Calculated properties

We ran r²SCAN+rVV10 on C6H4N6O8Pb3 in C2/c and found that its mh* (5° from a) is 3.3 m₀, its mh* (∥ b) is 22 m₀ and its hole effective mass at 5° from the c* axis is 33 m₀.

We ran DFT (r2SCAN) on BaTmF5 in C2/c and found that its valence-band hole effective mass at an angle of 2° to the reciprocal axis a* is 3.4 m₀, its m* of holes at 2° from the c-axis is 7.7 m₀ and its mh* (∥ b) is 22 m₀.

When Cd3(BO3)2 in P-1 is calculated with DFT (r2SCAN), the hole effective mass at 7° from [10−1] is 1.6 m₀, the hole effective mass at 9° from [101] is 3.7 m₀ and the mh* (8° from b*) is 45 m₀.

When BaLaNiNbO6 in P1 is calculated with r²SCAN+U, the hole effective mass at 21° from [01−1] is 3.3 m₀, the hole effective mass at 23° from the c* axis is 4.4 m₀ and the valence-band hole effective mass at an angle of 21° to the reciprocal axis a* is 5.9 m₀.

We ran DFT (r2SCAN) on Ag5SiO4 in Pnnm and found that its hole effective mass along c is 1.5 m₀, its mh* (∥ b) is 1.9 m₀ and its a-axis hole mass mh,a is 2.6 m₀.

When K5CuO2S in P4/mmm is calculated with r²SCAN+rVV10, the hole effective mass mh* in the (001) plane is 3.5 m₀ and the hole effective mass along c is 21 m₀.

We ran r²SCAN+U+rVV10 on HgTi2Br6 in C2/m and found that its m* of holes at 6° from the c-axis is 0.71 m₀, its valence-band hole effective mass at an angle of 6° to the reciprocal axis a* is 1.8 m₀ and its mh* (∥ b) is 2.4 m₀.

We ran r²SCAN+U+rVV10 on Rb3VCl7 in P4/mbm and found that its hole effective mass mh* in the (001) plane is 6.1 m₀ and its hole effective mass along c is 10 m₀.